Calculated properties

gas-phase conversion of BH(CH3)2 to BH2CH3 via protonolysis by H2 with release of CH4 / ωB97M-V//ωB97X-D3(BJ) (remark: this method missed its lab check on activation energies) / enthalpic barrier at 298 K from infinitely separated reactants along the singlet reaction path 99.9 kJ/mol
the gas-phase protolysis W(NH2)2Br3 + NH3 → W(NH2)3Br2 + HBr / PW6B95-D3(BJ)//ωB97X-D3(BJ) (remark: the same calculation in ωB97M-V missed its lab check on activation energies; the saddle lies below the separated products; strong spin-orbit coupling is left out) / enthalpy of activation at 298 K (doublet pathway, from separated reactants) 13.8 kJ/mol
gas-phase reaction Ru(cyclo[CHCHCHCHN])(EtCp) + C6H5OH → Ru(OC6H5)(cyclo[CHCHCHCHN]) + EtCpH, second reactant: a molecular model of a phenolic hydroxyl; surface modeled: an oxidised carbon mask, or a resist; EtCpH: 1-ethylcyclopentadiene / r2SCAN-D4//ωB97X-D3(BJ) (remark: not checked against measurements; the saddle lies below the separated products; part of the path wasn't followed, so the barrier may be higher) / enthalpic barrier at 298 K from infinitely separated reactants along the singlet reaction path 151.3 kJ/mol
gas-phase protonolysis Al(N(CH3)2)3 + CH3SH → Al(N(CH3)2)2(CH3S) + HN(CH3)2 / PW6B95-D3(BJ)//ωB97X-D3(BJ) (remark: the same calculation in ωB97M-V missed its lab check on activation energies) / enthalpic barrier at 298 K from infinitely separated reactants along the singlet reaction path -17.1 kJ/mol
the gas-phase abstraction Ti(N(CH3)2)2Cl2 + O → Ti(CH3NCH2)(N(CH3)2)Cl2 + OH / PW6B95-D3(BJ)//ωB97X-D3(BJ) (remark: the same calculation in ωB97M-V missed its lab check on activation energies; the saddle lies below the separated products) / enthalpy barrier at 298 K with respect to the free reactants on the triplet potential energy surface -200.6 kJ/mol
gas-phase conversion of Rh(NH2)F5 to Rh(NH2)2F4 via protonolysis by NH3 with release of HF / PBE0-D3(BJ)//ωB97X-D3(BJ) (remark: the same calculation in ωB97M-V missed its lab check on activation energies; spin-contaminated) / enthalpy of activation at 298 K (doublet pathway, from separated reactants) -11.1 kJ/mol
gas-phase oxidative addition IrCp + NH3 → IrH(NH2)Cp / PBE0-D3(BJ)//ωB97X-D3(BJ) (remark: the same calculation in ωB97M-V missed its lab check on activation energies; strong spin-orbit coupling is left out) / enthalpy barrier at 298 K with respect to the free reactants on the triplet potential energy surface -83.3 kJ/mol
gas-phase conversion of BF(CH3)2 to BF2CH3 via protonolysis by HF with release of CH4 / PW6B95-D3(BJ)//ωB97X-D3(BJ) (remark: the same calculation in ωB97M-V missed its lab check on activation energies) / enthalpic barrier at 298 K from infinitely separated reactants along the singlet reaction path 86.5 kJ/mol
the gas-phase protolysis PtClF(CO)2 + HF → PtF2(CO)2 + HCl / ωB97M-V//ωB97X-D3(BJ) (remark: this method missed its lab check on activation energies) / enthalpic barrier at 298 K from infinitely separated reactants along the singlet reaction path 80.1 kJ/mol
gas-phase oxidative addition of H2O to Cu(acac) giving CuH(acac)(OH), acac: acetylacetonate / PW6B95-D3(BJ)//ωB97X-D3(BJ) (remark: the same calculation in ωB97M-V missed its lab check on activation energies) / enthalpic barrier at 298 K from infinitely separated reactants along the singlet reaction path 105.6 kJ/mol
gas-phase formation of Ti(SiHCl2)(CH3)Cl2 and HCl from Ti(CH3)Cl3 and SiH2Cl2 by silylation / PBE0-D3(BJ)//ωB97X-D3(BJ) (remark: not checked against measurements; the saddle lies below the separated products) / enthalpic barrier at 298 K from infinitely separated reactants along the singlet reaction path 165.8 kJ/mol
gas-phase conversion of Al(CH3)ClI to AlClI2 via protonolysis by HI with release of CH4 / CCSD(T)//ωB97X-D3(BJ) (remark: the same calculation in ωB97M-V missed its lab check on activation energies; its basis overbinds saddles with such heavy atoms, so the barrier is probably too low) / enthalpic barrier at 298 K from infinitely separated reactants along the singlet reaction path 24.5 kJ/mol
gas-phase abstraction reaction of BCl3 with GeH3 to give BCl2 and GeH3Cl / PW6B95-D3(BJ)//ωB97X-D3(BJ) (remark: the same calculation in ωB97M-V missed its lab check on activation energies; the saddle lies below the separated products) / enthalpy of activation at 298 K (doublet pathway, from separated reactants) 82.9 kJ/mol
gas-phase conversion of Nb(CH3)3Cl2 to Nb(NH2NH)(CH3)2Cl2 via protonolysis by N2H4 with release of CH4 / PW6B95-D3(BJ)//ωB97X-D3(BJ) (remark: the same calculation in ωB97M-V missed its lab check on activation energies) / enthalpic barrier at 298 K from infinitely separated reactants along the singlet reaction path 6.9 kJ/mol
gas-phase protolysis Ru(Me-amd)2(CO)2 + (CH3)3CNH2 → Ru((CH3)3CNH)(Me-amd)(CO)2 + HMe-amd, HMe-amd: N,N'-dimethylacetamidine, Me-amd: N,N'-dimethylacetamidinate / PBE0-D3(BJ)//ωB97X-D3(BJ) (remark: the same calculation in ωB97M-V missed its lab check on activation energies; the saddle lies below the separated products) / enthalpic barrier at 298 K from infinitely separated reactants along the singlet reaction path -28.3 kJ/mol